Calculated properties

We ran CCSD(T)//ωB97X-D3(BJ) on the gas-phase dissociation GaH2Ph → GaHPh + H (remark: not checked against measurements) and found that its BDE(0 K) is 3.49 eV. We ran HISS on substitutional F at the O site in a-InGaZnO with In:Ga:Zn = 1:3:2 (at the oxygen site bound to gallium at 1.82 and 1.83 Å and to zinc at 1.99 Å before defect formation) (remark: a learned potential made the glass; not checked against measurements; one site in one model) and found that its ΔE_rxn of O vacancy filling (½F2 reference, charge 0 → +1, E_F = E_C, negative when favored) is -3.59 eV and its ΔE_rxn of O vacancy filling (½F2 reference, charge +2 → +1, E_F = E_C, negative when favored) is -6.20 eV. We ran ωB97M-V//ωB97X-D3(BJ) on gaseous OsF6 (name: osmium hexafluoride) (remark: not checked against measurements) and found that its adiabatic ionization potential is 12.52 eV, its EA_v is 5.34 eV and its adiabatic electron affinity (EA_a) is 5.63 eV. We ran detailed balance with unit sticking on r²SCAN+rVV10//rev-vdW-DF2 on Ir(211) with adsorbed SiH3F (remark: the same calculation in rev-vdW-DF2 missed its lab check on binding energies; some starts fell apart, so it may be short-lived) and found that its log10 of the rate constant for desorption in s⁻¹ at 200 °C is 10.3, its log10 of the rate constant for desorption in s⁻¹ at 300 °C is 10.9 and its log10 of the rate constant for desorption in s⁻¹ at 400 °C is 11.4. We ran r²SCAN + Boltzmann transport on D022 Al3Ti(112) with 8.2 O atoms per nm², deposited at random and annealed (configurational average (2 samples), supercell area A = 110 Å²) (remark: this method missed its lab check on pure metals) and found that its diffusivity of surface scattering, 1 - p (0 if perfectly specular) is 0.945, its resistivity increase due to surface scattering times film thickness, per surface, for thick films, averaged over the direction of current flow is 23.86 μΩ cm nm, its thickness-normalized surface resistivity contribution, Δρ·t per surface, thick film, [11-1] current direction is 29.40 μΩ cm nm and its thickness-normalized surface resistivity contribution, Δρ·t per surface, thick film, [1-10] current direction is 18.33 μΩ cm nm. We ran LC-ωPBE-D3(BJ)/SMD//B3LYP-D4 on aqueous-phase HF attack on a GeH(GeH3)2–H cluster representing germanium with cleavage of the Ge–H bond (extra explicit H2O: 2, etchant: 1 mol/L, pathway: direct, no adduct) (remark: this method missed its lab check; the change with temperature is unreliable; ωB97M-V's barriers for Ge and SiGe are far above those from measured etch rates) and found that its log10 of the reaction rate per bond in 1/s from the Eyring equation at 80 °C with 1 M etchant is -11.7. We ran rev-vdW-DF2 on the reaction NH3* → NH2* + H* on Ru(0001) precovered with 5.9 NH per nm² (1.02 nm² cell) and found that its d(N–H) at the transition state for the bond being cleaved is 1.64 Å, its ν_imag of the transition state (magnitude, slab frozen) is 720 cm⁻¹, its net Bader charge of the adsorbate at the transition state is -0.29 e and its zero-point energy contribution to the forward activation barrier is -0.26 eV. When Si-N bond breaking by 2 HF (aqueous, Si3N4 cluster model Si(NH2)3-N(SiH3)2) (3 additional explicit water molecules, 1 M preassociated etchant, associative pathway) is calculated with PBE0-D3(BJ)/SMD//B3LYP-D4 (remark: this method missed its lab check), the Gibbs free energy of association of the separated reactants into the reactant complex at 25 °C is -15.1 kJ mol⁻¹, the free energy of the Si–F bond-forming transition state TS1 relative to the isolated reactants at 25 °C is 3.4 kJ mol⁻¹, the ΔG(INT1, adduct) at 25 °C relative to separated reactants is -40.9 kJ mol⁻¹, the Gibbs free energy change from the isolated reactants to the second transition state (involving 2 H transfers) at 25 °C is -34.2 kJ mol⁻¹, the G(INT2, adduct) − G(separated reactants) at 25 °C is -59.2 kJ mol⁻¹ and the G_rel of the 3rd TS (Si-F bond-forming step, T = 25 °C, zero at separated reactants) is -44.3 kJ mol⁻¹. When the metal atom (of those within 4 Å) whose 1s level changes most at an O vacancy (charge +2) in non-crystalline InGaZnO4 is calculated with HSE06 ΔSCF on r²SCAN geometries (remark: not checked against measurements; a learned potential made the glass; without the cell's charged background, about 0.2 eV higher per unit of positive charge; some sites include a lasting rearrangement of the glass), the mean shift in Zn 2p core-electron binding energy (ΔCEBE) across the 20 sites whose first coordination shell is 4 O, measured from the Zn average in the defect-free film is 0.39 eV. When a Si monovacancy (V_{Si}) in α-quartz silicon dioxide in P3221 (spin-polarized, total moment 0 μB at charge state -2 and 1 μB at charge state -3) is calculated with r2SCAN (remark: an unsure charge correction; this method missed its lab check), the E(3-/2-) - E_VBM is 4.21 eV and the E_CBM - E(3-/2-) is 2.39 eV. We ran transition-state theory on optB88-vdW//r²SCAN+rVV10 on the reaction [C2H3O2]* + WCl5 → Cl* + [C2H3O2]WCl4* at a full inhibitor layer of acetic acid (bound by AcOH → C2H3O2* + ½ H2; 7.4 per nm²) on bare W(110) slab (1.48 nm² slab cell, gas phase at 10 Pa) (remark: not checked against measurements; from a constrained structure, not a true saddle; the adsorbed precursor is ionized, so this holds only at about one per cell; with estimated vibrations) and found that its Arrhenius activation energy referenced to the adsorbed state at 400 °C is 4.34 eV and its common logarithm of the forward reaction rate coefficient (per second, from the adsorbed state) at 400 °C is -19.9. We ran r²SCAN+rVV10 on the etch step *AlBr + *Br → AlBr2(g) (the Al is an adatom, and takes Br from the terrace) on RuAl(110) with 4.0 Br per nm² on its terrace (1.00 nm² cell) (remark: other bonds change too; r2SCAN+rVV10's magnetism here may be an artefact; the saddle may be that of another motion) and found that its QTAIM charge of the reacting Al atom in the transition state is 2.06 e and its QTAIM charge of the reacting Br atom in the transition state is -0.79 e. We ran PBEsol on polar orthorhombic (Pca21) ZrO2 with La on 6.25% of the cation sites, Ti on 3.12% of the cation sites and compensating vacancies on 1.56% of the O sites (stress-free, one quasi-random Zr29La2TiO63 cell, single domain, axis 1 the long one and 3 along the polarization as counted from fluorite) (remark: not checked against measurements) and found that its C44 is 73 GPa, its C55 is 65 GPa and its C66 is 98 GPa. We ran RPBE//r²SCAN+rVV10 on the etch step (*Si)2SiF2 + H2O(g) → (*Si)SiF2(OH) + *SiH (H2O breaking the Si-Si back bond; once the site has reacted with 1 HF) on Si(111), with one H on each top Si atom (1.15 nm² cell) (remark: not checked against measurements) and found that its pre-reaction adsorption energy, negative for a bound state is 0.03 eV and its ΔE from the separated reactants to the product is -0.21 eV. When gaseous SiMe3Br (name: bromotrimethylsilane) is calculated with ωB97X-D3(BJ), the distance from the silicon centre to a ligand carbon atom is 1.861 Å, the d(Si–Br) is 2.242 Å, the Br–Si–C angle is 107 deg and the angle between two Si–C bonds is 112 deg. We ran a collision-limit estimate on r²SCAN-D4//PBE0-D3(BJ) on the gas-phase reaction TaF4(NCO) → TaF4 + NCO (remark: not checked against measurements) and found that its upper-bound log10 k(p→∞) at 200 °C, with k in s⁻¹ is -29.6, its upper-bound log10 k(p→∞) at 300 °C, with k in s⁻¹ is -21.1 and its upper-bound log10 k(p→∞) at 400 °C, with k in s⁻¹ is -15.2. We ran ωB97X-D3(BJ) on AlH(CH3)2 + SiH2I2 → Al(CH3)2I + SiH3I (gas-phase ligand exchange) and found that its d(Al–I) of the new bond in the first product is 2.47 Å, its Al–I Mayer bond order in the first product (new bond) is 1.13, its q_Hirshfeld(Al) in product 1 is 0.53 e, its length of the newly formed Si–H bond in the second product is 1.48 Å, its Mayer bond order of the second product's new silicon–hydrogen bond is 0.95 and its q(Si) (Hirshfeld, second product) is 0.28 e. When a free-standing 4.02 nm thick (100) film of TiN in Fm-3m (19 atomic layers) is calculated with RPBE on rescaled r²SCAN geometries (remark: this method missed its lab check on elements' work functions), the work function Φ is 2.76 eV. When the gas-phase reaction TaCl5(thf) → TaCl5 + THF (thf: tetrahydrofuran) is calculated with r²SCAN-D4//PBE0-D3(BJ) (remark: not checked against measurements), the ΔH_diss(298 K) of the bond is 96.7 kJ mol⁻¹. When O interstitial in amorphous In-Ga-Zn-O (In:Ga:Zn = 4:1:1) (site relaxing to a peroxide at q = 0, first O: d(O–In) = 2.16, 2.18 Å, second O: d(O–Zn) = 2.07 Å, d(O–In) = 2.32, 2.40 Å) is calculated with HISS (remark: a learned potential made the glass; not checked against measurements, and a related check on crystals missed; a single hole may be bound too weakly; one site in one model), the E_CBM - E(-/0) is 0.84 eV, the E_CBM - E(2-/-) is 1.87 eV, the E(-/0) - E_VBM is 2.42 eV and the E(2-/-) - E_VBM is 1.39 eV. We ran r²SCAN+rVV10 on the reaction P=O + NH3 → P(NH2)-OH of one molecule with one P=O bond in borophosphosilicate glass with a 3:2:14 molar ratio of boron to phosphorus to silicon (model composition Si28B6P4O75) (at one representative 1.45 Å bond, attacked P with P–O bond lengths of 1.45, 1.57, 1.57 and 1.60 Å, double-bonded O bound to 1 P) (remark: the glass is a bond-switching model) and found that its zero-point energy (ZPE) contribution to the transition state energy, referenced to the isolated molecule and the empty glass is 0.03 eV and its ΔZPE of reaction (vs. free molecule + bare glass) is 0.15 eV. We ran HSE06 on Zn-substituted wurtzite GaN, 6.25% on cation sites, with 2.08% of N sites vacant to compensate (zero stress, single Ga45Zn3N47 SQS, monodomain state) (remark: not checked against measurements) and found that its C11 is 338 GPa, its C12 is 128 GPa, its C13 is 93 GPa, its C33 is 372 GPa and its C44 is 91 GPa. When the gas-phase dissociative ionization e⁻ + EtPO3H2 → CH3CH2PO2OH + H⁺ + 2 e⁻ (parent molecule: ethylphosphonic acid) is calculated with r²SCAN-D4//ωB97X-D3(BJ) (remark: not checked against measurements), the thermodynamic threshold (T = 0 K) is 18.03 eV. When a self-supporting film (orientation (0001), thickness 2.98 nm) of tungsten carbide in P-6m2 (21-atomic-layer slab, W termination on both surfaces, 300 K, current ∥ [11-20]) is calculated with PBEsol on rescaled r²SCAN geometries (remark: not checked against measurements), the ballistic-limit G/W (chemical potential shift Δμ = -0.2 eV) is 16.5 G₀/nm, the ballistic-limit G/W (chemical potential shift Δμ = -0.1 eV) is 15.2 G₀/nm, the ballistic-limit G/W (chemical potential shift Δμ = +0.1 eV) is 11.5 G₀/nm and the ballistic-limit G/W (chemical potential shift Δμ = +0.2 eV) is 10.3 G₀/nm. When an O atom (bonded to 2 In and 1 Ga; 3.63 Å from the defect) at interstitial H (charge -1; as H on metal; nearest metals Zn at 1.7 Å, In at 2.0 Å, In at 2.6 Å, Zn at 3.0 Å and Ga at 3.1 Å) in amorphous InGaZnO_x (In/Ga/Zn molar ratio 1/2/1) is calculated with r2SCAN (remark: such values missed their lab check; a learned potential made the glass; usually not the lowest form at this charge), the C_Q(¹⁷O) is -4.54 MHz and the η (EFG) is 0.81. When a free-standing (001) film of 6 cation layers cut from monoclinic (P21/c) HfO2 (2×1 cell, bare, doped with 1 Ti for Hf per 53 Å² cell, dopants in the outermost cation layer) is calculated with r²SCAN on r²SCAN+rVV10 geometries (remark: the same calculation in r2SCAN+rVV10 missed its lab check), the segregation energy ΔE_seg with respect to the slab's middle layers (negative values favour segregation) is -0.571 eV per Ti. We ran r2SCAN on an In atom (bonded to 7 O; to 6 O without the defect; 3.21 Å from the defect) at interstitial H (charge +1; as a hydroxyl; nearest metals Ga at 2.4 Å, In at 2.7 Å, Ga at 3.0 Å, Ga at 3.0 Å and In at 3.1 Å) in amorphous oxide of In and Ga in the atomic ratio 1:1 (remark: such values missed their lab check, which had only other elements; a learned potential made the glass) and found that its quadrupole coupling constant C_Q of ¹¹⁵In is -180 MHz and its η (EFG) is 0.86. We ran ωB97M-V without VV10//ωB97X-D3(BJ) on gaseous SnF(OH)3 (name: fluorotrihydroxotin) (remark: not checked against measurements) and found that its rotationally averaged electronic polarisability in the static limit is 7.10 Å³. We ran LAK + Boltzmann transport with a constant mean free path on Bi5Cu4S10 in C2/m (crystal structure from r²SCAN, cell edges b, c, a in order of increasing length) (remark: not checked against measurements) and found that its relative resistivity change in a transverse magnetic field (orbital effect, averaged over three axes, B times mean free path of 100 T nm) is 3.6 %, its relative resistivity change in a transverse magnetic field (orbital effect, averaged over three axes, B times mean free path of 1000 T nm) is 87 %, its relative resistivity change from orbital motion in a longitudinal magnetic field, averaged over three axes at Bℓ = 100 T nm is 1.9 % and its relative resistivity change from orbital motion in a longitudinal magnetic field, averaged over three axes at Bℓ = 1000 T nm is 30 %. We ran DD-r²SCAN on a silicon divacancy (V_{Si}–V_{Si}) in zincblende SiGe in F-43m (atomically ordered alloy, net magnetization 1 μB/cell (q = +1), 0 μB/cell (q = 0)) (remark: the same atoms are lower as another defect; it has rearranged away from the named sites; the spin is unsure; may be a broken-symmetry spin state) and found that its E(0/+) - E_VBM is 0.05 eV and its E_CBM - E(0/+) is 1.05 eV. We ran r²SCAN-D4//ωB97X-D3(BJ) on the dissociation of an isolated CaF2 molecule into CaF and F⁻ upon capture of a free electron (remark: not checked against measurements) and found that its thermodynamic threshold (T = 0 K) is 2.72 eV. We ran ωB97M-V//r²SCAN+rVV10 with a CCSD(T) cluster correction on the etch step (*N)SiF3 + NH3(g) → *NH + SiF3(NH2)(g) (NH3 breaking the last Si-N back bond; once the site has reacted with 2 HF) on Si3N4(0001) (β phase) covered by NH2 at 6.0 per nm² and NH at 6.0 per nm² (A = 1.50 nm² per surface cell) (remark: r2SCAN+rVV10 missed its lab check on barriers; a higher saddle may lie on the way; the saddle covers only a later part of the step) and found that its forward activation barrier starting from the adsorbed reactant is 1.10 eV and its transition state energy with respect to the separated reactants is 0.58 eV.